stannite Cu₂CdSiTe₄ (100) surface (I4̄2m), film thickness 9.1 Å; r2SCAN meta-GGA (remark: doubtful: the cells may differ in a second way, such as a distortion that only some of them made, so their differences needn't come from the stated change); ionisation energy 5.22 eV
tetragonal Ti₂IrRhCo₂Al₂ (P4̄m2), substitutional iron impurity at the cobalt site (site 1 of 2), substituted fraction x = 1/8; PET-OMat-S (machine-learned potential); ΔE_sub 0.07 eV
monoclinic ordered Sr₀.₅Ca₁.₅Si₀.₅Ge₀.₅ (Pm); HSE06 hybrid DFT; average distance from Ge to its 9 nearest neighbors 3.261 Å; average distance from Si to its 9 nearest neighbors 3.254 Å
Ti5Ir6Zn (C2/m), neutral Zn-on-Ir antisite (next to 4 Ir, 6 Ti and 2 Zn), 24-atom cell; HSE06 hybrid DFT; N(E) within ~0.4 eV of EF 0.438 states/eV per atom
tetragonal Ti₂In₃ (P4/m); DFT (PBEsol); lowest zone-center optical phonon frequency (negative if imaginary) 96.80 1/cm
Sr5Ca (P4/mmm); DFT (PBEsol); N(E) within ~0.2 eV of EF 1.229 states/eV per atom
triclinic SnO₂ (P1); DFT (PBEsol); cell parameter a 5.746 Å; cell parameter along the b axis 8.260 Å; lattice parameter c 8.286 Å
SrHN (Pnma), (010) surface, 5.8 Å film; DFT (PBEsol); surface energy per unit area 0.88 J/m²
VPd, (001)-cut slab, ~12 Å thick; r2SCAN meta-GGA; work function φ 4.83 eV
cubic PtCu (Pm3̄m); EAM (force field); atomic volume 12.5 Å³/atom
hexagonal Ti₃Cu₄Si₂ (P6̄2m), neutral titanium-on-copper antisite (12-fold site), 27 atoms per supercell; DFT (PBEsol); N(E) within ~0.4 eV of EF 0.619 states/eV per atom
tetragonal Zr₂PdGe₂ (P4/mbm), neutral boron interstitial, 30 atoms per supercell; r2SCAN meta-GGA; N(E) within ~0.4 eV of EF 0.374 states/eV per atom
monoclinic Hf₂CoSn (100) surface (P2₁/m), film thickness 10.9 Å; HSE06 hybrid DFT (remark: doubtful: it includes the strain energy of another functional's geometry); surface energy per unit area 1.40 J/m²
orthorhombic Sr₅BiAs₂ (Fmmm), substitutional silicon impurity at the arsenic site, substituted fraction x = 1/8; PET-OMat-S (machine-learned potential); ΔE_sub 2.09 eV
hexagonal MgZrAl (P6̄2m); DFT (PBEsol); elastic tensor component C33 139.9 GPa; elastic tensor component C44 85.07 GPa; Poisson's ratio (Hill) 0.195; speed of sound (longitudinal, polycrystalline) 6.551 km s⁻¹; polycrystalline transverse sound velocity 4.033 km s⁻¹; elastic-constant Debye temperature TD 492.2 K
KCoCl3, (10-10) film, about 12 Å thick (on the ordered crystal's own axes), with Na for the outermost K; r2SCAN meta-GGA; magnetization M 0.60 μB per atom